First-principles data

Compound & Space group & Functional & Result \\
\hline
CaGa & Cmcm & r²SCAN & r2SCAN Fermi-surface spread of the superconducting gap Δ_k, including any spin-orbit correction 165 %; defect-free London length λ_L calculated with r2SCAN, including the spin-orbit correction if any 60 nm; ξ_clean (r²SCAN, incl. spin-orbit coupling correction, if any) 521 nm; λ × mean-squared phonon energy from r2SCAN (SOC correction included, if any) 89 meV²; logarithmic moment ω_log of the Eliashberg spectral function at the r2SCAN level, after any spin-orbit correction 7.1 meV \\
Y2SCl2 & R-3m & r²SCAN & r2SCAN Fermi-surface spread of the superconducting gap Δ_k, including any spin-orbit correction 71 %; defect-free London length λ_L calculated with r2SCAN, including the spin-orbit correction if any 81 nm; ξ_clean (r²SCAN, incl. spin-orbit coupling correction, if any) 115 nm; λ × mean-squared phonon energy from r2SCAN (SOC correction included, if any) 169 meV²; logarithmic moment ω_log of the Eliashberg spectral function at the r2SCAN level, after any spin-orbit correction 11.3 meV \\
SrLa2Ga6 & P6/mmm & r²SCAN & r2SCAN Fermi-surface spread of the superconducting gap Δ_k, including any spin-orbit correction 37 %; defect-free London length λ_L calculated with r2SCAN, including the spin-orbit correction if any 83 nm; ξ_clean (r²SCAN, incl. spin-orbit coupling correction, if any) 129 nm; λ × mean-squared phonon energy from r2SCAN (SOC correction included, if any) 94 meV²; logarithmic moment ω_log of the Eliashberg spectral function at the r2SCAN level, after any spin-orbit correction 9.1 meV \\
BaN & C2/m & r²SCAN & r2SCAN Fermi-surface spread of the superconducting gap Δ_k, including any spin-orbit correction 78 %; defect-free London length λ_L calculated with r2SCAN, including the spin-orbit correction if any 84 nm; ξ_clean (r²SCAN, incl. spin-orbit coupling correction, if any) 372 nm; λ × mean-squared phonon energy from r2SCAN (SOC correction included, if any) 479 meV²; logarithmic moment ω_log of the Eliashberg spectral function at the r2SCAN level, after any spin-orbit correction 12.8 meV \\
scandium titanium nitride ScTi4N5 & Immm & r²SCAN & r2SCAN Fermi-surface spread of the superconducting gap Δ_k, including any spin-orbit correction 52 %; defect-free London length λ_L calculated with r2SCAN, including the spin-orbit correction if any 42 nm; ξ_clean (r²SCAN, incl. spin-orbit coupling correction, if any) 59 nm; λ × mean-squared phonon energy from r2SCAN (SOC correction included, if any) 1154 meV²; logarithmic moment ω_log of the Eliashberg spectral function at the r2SCAN level, after any spin-orbit correction 32.6 meV \\
V4C3 & Cmmm & r²SCAN & r2SCAN Fermi-surface spread of the superconducting gap Δ_k, including any spin-orbit correction 74 %; defect-free London length λ_L calculated with r2SCAN, including the spin-orbit correction if any 61 nm; clean-limit coherence length 115 nm; λ × mean-squared phonon energy from r2SCAN (SOC correction included, if any) 1024 meV²; logarithmic moment ω_log of the Eliashberg spectral function at the r2SCAN level, after any spin-orbit correction 35.8 meV \\
intermetallic HoPdZn & P-62m & r²SCAN & r2SCAN Fermi-surface spread of the superconducting gap Δ_k, including any spin-orbit correction 35 %; defect-free London length λ_L calculated with r2SCAN, including the spin-orbit correction if any 65 nm; ξ_clean (r²SCAN, incl. spin-orbit coupling correction, if any) 151 nm; λ × mean-squared phonon energy from r2SCAN (SOC correction included, if any) 85 meV²; ω_ln 8.9 meV \\
intermetallic Sc4Pd2In5 & P2/m & r²SCAN & r2SCAN Fermi-surface spread of the superconducting gap Δ_k, including any spin-orbit correction 86 %; defect-free London length λ_L calculated with r2SCAN, including the spin-orbit correction if any 65 nm; ξ_clean (r²SCAN, incl. spin-orbit coupling correction, if any) 268 nm; λ × mean-squared phonon energy from r2SCAN (SOC correction included, if any) 130 meV²; logarithmic moment ω_log of the Eliashberg spectral function at the r2SCAN level, after any spin-orbit correction 10.9 meV \\
scandium indium sulfide Sc2InS4 & Fd-3m & r²SCAN & r2SCAN Fermi-surface spread of the superconducting gap Δ_k, including any spin-orbit correction 132 %; defect-free London length λ_L calculated with r2SCAN, including the spin-orbit correction if any 106 nm; ξ_clean (r²SCAN, incl. spin-orbit coupling correction, if any) 34 nm; λ × mean-squared phonon energy from r2SCAN (SOC correction included, if any) 370 meV²; logarithmic moment ω_log of the Eliashberg spectral function at the r2SCAN level, after any spin-orbit correction 16.2 meV \\
vanadium nitride V3N2 & R-3c & r²SCAN & r2SCAN Fermi-surface spread of the superconducting gap Δ_k, including any spin-orbit correction 26 %; defect-free London length λ_L calculated with r2SCAN, including the spin-orbit correction if any 76 nm; ξ_clean (r²SCAN, incl. spin-orbit coupling correction, if any) 19 nm; λ × mean-squared phonon energy from r2SCAN (SOC correction included, if any) 1159 meV²; ω_ln 32.0 meV \\
Nb7B4C4 & Immm & r²SCAN & r2SCAN Fermi-surface spread of the superconducting gap Δ_k, including any spin-orbit correction 242 %; defect-free London length λ_L calculated with r2SCAN, including the spin-orbit correction if any 61 nm; ξ_clean (r²SCAN, incl. spin-orbit coupling correction, if any) 1065 nm; λ × mean-squared phonon energy from r2SCAN (SOC correction included, if any) 670 meV²; logarithmic moment ω_log of the Eliashberg spectral function at the r2SCAN level, after any spin-orbit correction 28.6 meV \\
Zr4N5 & C2/m & r²SCAN & r2SCAN Fermi-surface spread of the superconducting gap Δ_k, including any spin-orbit correction 72 %; defect-free London length λ_L calculated with r2SCAN, including the spin-orbit correction if any 92 nm; ξ_clean (r²SCAN, incl. spin-orbit coupling correction, if any) 41 nm; λ × mean-squared phonon energy from r2SCAN (SOC correction included, if any) 1309 meV²; logarithmic moment ω_log of the Eliashberg spectral function at the r2SCAN level, after any spin-orbit correction 34.3 meV \\
Ti2GeN & P63/mmc & r²SCAN & r2SCAN Fermi-surface spread of the superconducting gap Δ_k, including any spin-orbit correction 81 %; λ_L (clean limit) 46 nm; ξ_clean (r²SCAN, incl. spin-orbit coupling correction, if any) 382 nm; λ × mean-squared phonon energy from r2SCAN (SOC correction included, if any) 629 meV²; logarithmic moment ω_log of the Eliashberg spectral function at the r2SCAN level, after any spin-orbit correction 27.6 meV \\
ordered Zr0.25Ti0.75N & Pm-3m & r²SCAN & r2SCAN Fermi-surface spread of the superconducting gap Δ_k, including any spin-orbit correction 31 %; defect-free London length λ_L calculated with r2SCAN, including the spin-orbit correction if any 36 nm; ξ_clean (r²SCAN, incl. spin-orbit coupling correction, if any) 33 nm; λ × mean-squared phonon energy from r2SCAN (SOC correction included, if any) 1154 meV²; logarithmic moment ω_log of the Eliashberg spectral function at the r2SCAN level, after any spin-orbit correction 27.4 meV; defect-free depairing current density j_dp 235 MA/cm² \\
lanthanum ruthenium silicide LaRuSi3 & I4mm & r²SCAN & r2SCAN Fermi-surface spread of the superconducting gap Δ_k, including any spin-orbit correction 45 %; defect-free London length λ_L calculated with r2SCAN, including the spin-orbit correction if any 56 nm; ξ_clean (r²SCAN, incl. spin-orbit coupling correction, if any) 485 nm; λ × mean-squared phonon energy from r2SCAN (SOC correction included, if any) 301 meV²; logarithmic moment ω_log of the Eliashberg spectral function at the r2SCAN level, after any spin-orbit correction 21.1 meV \\
rocksalt ZrN & - & r²SCAN & r2SCAN Fermi-surface spread of the superconducting gap Δ_k, including any spin-orbit correction 46 %; defect-free London length λ_L calculated with r2SCAN, including the spin-orbit correction if any 30 nm; ξ_clean (r²SCAN, incl. spin-orbit coupling correction, if any) 56 nm; λ × mean-squared phonon energy from r2SCAN (SOC correction included, if any) 1221 meV²; logarithmic moment ω_log of the Eliashberg spectral function at the r2SCAN level, after any spin-orbit correction 29.4 meV; thermodynamic critical field μ₀H_c(T = 0 K) 149 mT \\
intermetallic Y2MgCu2 & P4/mbm & r²SCAN & r2SCAN Fermi-surface spread of the superconducting gap Δ_k, including any spin-orbit correction 46 %; defect-free London length λ_L calculated with r2SCAN, including the spin-orbit correction if any 63 nm; ξ_clean (r²SCAN, incl. spin-orbit coupling correction, if any) 88 nm; λ⟨ω²⟩ 126 meV²; logarithmic moment ω_log of the Eliashberg spectral function at the r2SCAN level, after any spin-orbit correction 10.4 meV \\